Relaxed structures from a DFT study of HCl adsorbed on Al-terminated RuAl(100) precovered with 5.6 Cl per nm²

They can include metastable forms and reference structures, such as a clean host or a free molecule. Learned potentials proposed many of the starting structures, and made any amorphous part.

A slab (Al48Cl7HRu36), relaxed in rev-vdW-DF2 with the first 48 atoms held:
92
Lattice="10.7907 0 0 -4.1503 9.9606 0 0 0 25" pbc="T T F"
Al 0 0 6
Al 4.15 0.83 6
Al 8.3 1.66 6
Al 1.66 2.49 6
Al 5.81 3.32 6
Al -0.83 4.15 6
Al 3.32 4.98 6
Al 7.471 5.81 6
Al 0.83 6.64 6
Al 4.98 7.471 6
Al -1.66 8.3 6
Al 2.49 9.131 6
Ru 2.075 0.415 7.496
Ru 6.225 1.245 7.496
Ru -0.415 2.075 7.496
Ru 3.735 2.905 7.496
Ru 7.886 3.735 7.496
Ru 1.245 4.565 7.496
Ru 5.395 5.395 7.496
Ru -1.245 6.225 7.496
Ru 2.905 7.056 7.496
Ru 7.055 7.886 7.496
Ru 0.415 8.716 7.496
Ru 4.565 9.546 7.496
Al 0 0 8.993
Al 4.15 0.83 8.993
Al 8.3 1.66 8.993
Al 1.66 2.49 8.993
Al 5.81 3.32 8.993
Al -0.83 4.15 8.993
Al 3.32 4.98 8.993
Al 7.471 5.81 8.993
Al 0.83 6.64 8.993
Al 4.98 7.471 8.993
Al -1.66 8.3 8.993
Al 2.49 9.131 8.993
Ru 2.075 0.415 10.489
Ru 6.225 1.245 10.489
Ru -0.415 2.075 10.489
Ru 3.735 2.905 10.489
Ru 7.886 3.735 10.489
Ru 1.245 4.565 10.489
Ru 5.395 5.395 10.489
Ru -1.245 6.225 10.489
Ru 2.905 7.056 10.489
Ru 7.055 7.886 10.489
Ru 0.415 8.716 10.489
Ru 4.565 9.546 10.489
Al 4.137 0.86 11.995
Al 8.264 1.679 11.977
Al 1.683 2.503 11.973
Al 5.805 3.307 12.024
Al -0.848 4.164 11.995
Al 3.359 4.969 11.997
Al 7.473 5.805 12.009
Al 0.813 6.644 11.96
Al 4.999 7.448 11.98
Al -1.656 8.296 11.992
Al 2.502 9.139 11.971
Al 6.635 9.93 11.969
Ru -0.411 2.047 13.448
Ru 2.023 0.438 13.493
Ru 1.267 4.581 13.456
Ru 2.907 7.06 13.502
Ru 7.095 7.892 13.54
Ru 0.441 8.736 13.461
Ru 4.561 9.543 13.478
Ru 6.186 1.209 13.567
Ru 3.711 2.901 13.625
Ru 7.892 3.759 13.589
Ru 5.423 5.368 13.57
Ru -1.257 6.227 13.581
Al 8.301 1.648 14.762
Al 0.832 6.657 14.755
Al 5 7.476 14.774
Al 4.078 0.779 14.921
Al 1.584 2.541 14.891
Al -0.773 4.112 14.897
Al 3.332 5.016 14.932
Al -1.611 8.363 14.907
Al 5.82 3.271 14.964
Al 7.476 5.838 15.041
Al 2.525 9.113 14.983
Al 6.596 9.936 14.964
Cl 0.326 3.407 16.845
Cl -0.854 9.573 16.841
Cl 2.648 8.948 17.141
Cl 6.327 9.86 17.111
Cl 7.64 6.052 17.195
Cl 5.692 3.04 17.282
Cl 3.425 5.193 17.251
H 4.579 4.124 17.369

A slab (Al48Cl7HRu36), relaxed in rev-vdW-DF2 with the first 48 atoms held:
92
Lattice="10.7907 0 0 -4.1503 9.9606 0 0 0 25" pbc="T T F"
Al 0 0 6
Al 4.15 0.83 6
Al 8.3 1.66 6
Al 1.66 2.49 6
Al 5.81 3.32 6
Al -0.83 4.15 6
Al 3.32 4.98 6
Al 7.471 5.81 6
Al 0.83 6.64 6
Al 4.98 7.471 6
Al -1.66 8.3 6
Al 2.49 9.131 6
Ru 2.075 0.415 7.496
Ru 6.225 1.245 7.496
Ru -0.415 2.075 7.496
Ru 3.735 2.905 7.496
Ru 7.886 3.735 7.496
Ru 1.245 4.565 7.496
Ru 5.395 5.395 7.496
Ru -1.245 6.225 7.496
Ru 2.905 7.056 7.496
Ru 7.055 7.886 7.496
Ru 0.415 8.716 7.496
Ru 4.565 9.546 7.496
Al 0 0 8.993
Al 4.15 0.83 8.993
Al 8.3 1.66 8.993
Al 1.66 2.49 8.993
Al 5.81 3.32 8.993
Al -0.83 4.15 8.993
Al 3.32 4.98 8.993
Al 7.471 5.81 8.993
Al 0.83 6.64 8.993
Al 4.98 7.471 8.993
Al -1.66 8.3 8.993
Al 2.49 9.131 8.993
Ru 2.075 0.415 10.489
Ru 6.225 1.245 10.489
Ru -0.415 2.075 10.489
Ru 3.735 2.905 10.489
Ru 7.886 3.735 10.489
Ru 1.245 4.565 10.489
Ru 5.395 5.395 10.489
Ru -1.245 6.225 10.489
Ru 2.905 7.056 10.489
Ru 7.055 7.886 10.489
Ru 0.415 8.716 10.489
Ru 4.565 9.546 10.489
Al 4.131 0.837 11.968
Al 8.283 1.686 11.979
Al 1.665 2.498 11.971
Al 5.812 3.333 12.005
Al -0.819 4.163 11.985
Al 3.352 4.942 11.997
Al 7.449 5.854 12.02
Al 0.799 6.627 11.963
Al 5.012 7.463 12.01
Al -1.671 8.272 12
Al 2.513 9.117 11.963
Al 6.638 9.952 11.973
Ru 2.05 0.4 13.465
Ru 6.188 1.191 13.491
Ru -0.451 2.073 13.524
Ru 7.896 3.793 13.5
Ru 1.265 4.567 13.503
Ru 2.913 7.01 13.457
Ru 0.452 8.719 13.473
Ru 4.581 9.588 13.483
Ru 3.782 2.878 13.577
Ru 5.393 5.395 13.616
Ru -1.279 6.219 13.597
Ru 7.048 7.933 13.624
Al 1.669 2.479 14.741
Al 0.833 6.636 14.756
Al 4.089 0.765 14.902
Al 8.211 1.707 14.855
Al 5.883 3.275 14.921
Al -0.797 4.128 14.905
Al 4.918 7.522 14.909
Al -1.609 8.351 14.915
Al 2.561 9.068 14.864
Al -0.012 0.062 14.978
Al 3.321 4.935 15.007
Al 7.439 5.865 15.05
Cl 3.614 8.367 16.844
Cl 6.977 2.346 16.85
Cl -0.716 9.548 16.869
Cl -0.067 0.542 17.204
Cl 3.186 4.748 17.171
Cl 7.438 6.065 17.215
H -0.363 2.374 17.266
Cl -0.589 3.762 17.314

A slab (Al48Cl7HRu36), relaxed in rev-vdW-DF2 with the first 48 atoms held:
92
Lattice="10.7907 0 0 -4.1503 9.9606 0 0 0 25" pbc="T T F"
Al 0 0 6
Al 4.15 0.83 6
Al 8.3 1.66 6
Al 1.66 2.49 6
Al 5.81 3.32 6
Al -0.83 4.15 6
Al 3.32 4.98 6
Al 7.471 5.81 6
Al 0.83 6.64 6
Al 4.98 7.471 6
Al -1.66 8.3 6
Al 2.49 9.131 6
Ru 2.075 0.415 7.496
Ru 6.225 1.245 7.496
Ru -0.415 2.075 7.496
Ru 3.735 2.905 7.496
Ru 7.886 3.735 7.496
Ru 1.245 4.565 7.496
Ru 5.395 5.395 7.496
Ru -1.245 6.225 7.496
Ru 2.905 7.056 7.496
Ru 7.055 7.886 7.496
Ru 0.415 8.716 7.496
Ru 4.565 9.546 7.496
Al 0 0 8.993
Al 4.15 0.83 8.993
Al 8.3 1.66 8.993
Al 1.66 2.49 8.993
Al 5.81 3.32 8.993
Al -0.83 4.15 8.993
Al 3.32 4.98 8.993
Al 7.471 5.81 8.993
Al 0.83 6.64 8.993
Al 4.98 7.471 8.993
Al -1.66 8.3 8.993
Al 2.49 9.131 8.993
Ru 2.075 0.415 10.489
Ru 6.225 1.245 10.489
Ru -0.415 2.075 10.489
Ru 3.735 2.905 10.489
Ru 7.886 3.735 10.489
Ru 1.245 4.565 10.489
Ru 5.395 5.395 10.489
Ru -1.245 6.225 10.489
Ru 2.905 7.056 10.489
Ru 7.055 7.886 10.489
Ru 0.415 8.716 10.489
Ru 4.565 9.546 10.489
Al 4.134 0.829 11.974
Al 8.282 1.689 11.975
Al 1.665 2.508 11.973
Al 5.806 3.329 12.005
Al -0.821 4.161 11.985
Al 3.349 4.946 11.983
Al 7.459 5.854 12.016
Al 0.794 6.625 11.981
Al 5.007 7.459 12.01
Al -1.664 8.274 12.003
Al 2.507 9.123 11.957
Al 6.641 9.951 11.97
Ru 2.887 7.033 13.448
Ru 2.05 0.407 13.459
Ru 6.192 1.186 13.49
Ru -0.451 2.065 13.521
Ru 7.895 3.792 13.497
Ru 1.241 4.584 13.513
Ru 0.46 8.694 13.492
Ru 4.581 9.589 13.471
Ru 3.779 2.865 13.595
Ru 5.421 5.401 13.61
Ru -1.258 6.22 13.595
Ru 7.051 7.929 13.615
Al 1.652 2.491 14.741
Al 8.212 1.708 14.849
Al 3.315 4.975 14.789
Al 4.099 0.747 14.909
Al 5.89 3.269 14.917
Al -0.813 4.118 14.913
Al 4.921 7.52 14.903
Al -1.607 8.353 14.904
Al 2.569 9.069 14.868
Al -0.008 0.048 14.97
Al 0.819 6.628 14.982
Al 7.472 5.869 15.051
Cl 3.789 8.34 16.824
Cl 6.955 2.334 16.854
Cl -0.741 9.687 16.868
Cl -0.066 0.443 17.196
H -0.435 2.265 17.25
Cl 7.412 6.037 17.216
Cl 0.897 6.567 17.151
Cl -0.595 3.652 17.32

A slab (Al48Cl6Ru36), relaxed in rev-vdW-DF2 with the first 48 atoms held:
90
Lattice="10.7907 0 0 -4.1503 9.9606 0 0 0 25" pbc="T T F"
Al 0 0 6
Al 4.15 0.83 6
Al 8.3 1.66 6
Al 1.66 2.49 6
Al 5.81 3.32 6
Al -0.83 4.15 6
Al 3.32 4.98 6
Al 7.471 5.81 6
Al 0.83 6.64 6
Al 4.98 7.471 6
Al -1.66 8.3 6
Al 2.49 9.131 6
Ru 2.075 0.415 7.496
Ru 6.225 1.245 7.496
Ru -0.415 2.075 7.496
Ru 3.735 2.905 7.496
Ru 7.886 3.735 7.496
Ru 1.245 4.565 7.496
Ru 5.395 5.395 7.496
Ru -1.245 6.225 7.496
Ru 2.905 7.056 7.496
Ru 7.055 7.886 7.496
Ru 0.415 8.716 7.496
Ru 4.565 9.546 7.496
Al 0 0 8.993
Al 4.15 0.83 8.993
Al 8.3 1.66 8.993
Al 1.66 2.49 8.993
Al 5.81 3.32 8.993
Al -0.83 4.15 8.993
Al 3.32 4.98 8.993
Al 7.471 5.81 8.993
Al 0.83 6.64 8.993
Al 4.98 7.471 8.993
Al -1.66 8.3 8.993
Al 2.49 9.131 8.993
Ru 2.075 0.415 10.489
Ru 6.225 1.245 10.489
Ru -0.415 2.075 10.489
Ru 3.735 2.905 10.489
Ru 7.886 3.735 10.489
Ru 1.245 4.565 10.489
Ru 5.395 5.395 10.489
Ru -1.245 6.225 10.489
Ru 2.905 7.056 10.489
Ru 7.055 7.886 10.489
Ru 0.415 8.716 10.489
Ru 4.565 9.546 10.489
Al 4.136 0.841 11.976
Al 8.283 1.681 11.979
Al 1.666 2.499 11.977
Al 5.797 3.328 12.007
Al -0.818 4.159 11.972
Al 3.356 4.942 12.002
Al 7.443 5.848 12.013
Al 0.808 6.626 11.957
Al 5.009 7.461 12.011
Al -1.672 8.29 11.991
Al 2.514 9.12 11.967
Al 6.64 9.95 11.978
Ru 2.05 0.409 13.471
Ru 6.199 1.193 13.506
Ru -0.447 2.06 13.53
Ru 7.878 3.779 13.479
Ru 1.275 4.563 13.509
Ru 2.913 7.011 13.46
Ru 0.453 8.718 13.472
Ru 4.583 9.59 13.488
Ru 3.768 2.875 13.595
Ru 5.399 5.394 13.631
Ru -1.278 6.25 13.55
Ru 7.05 7.921 13.615
Al 1.652 2.474 14.786
Al -0.822 4.159 14.765
Al 0.828 6.636 14.752
Al 4.098 0.762 14.911
Al 8.229 1.71 14.892
Al 5.878 3.269 14.929
Al 4.918 7.524 14.911
Al -1.614 8.362 14.915
Al 2.562 9.069 14.871
Al -0.004 0.029 15.005
Al 3.33 4.94 15.017
Al 7.458 5.857 15.04
Cl 3.601 8.36 16.841
Cl 7.055 2.386 16.858
Cl -0.686 9.527 16.86
Cl -0.028 0.431 17.142
Cl 3.138 4.743 17.174
Cl 7.628 5.995 17.198
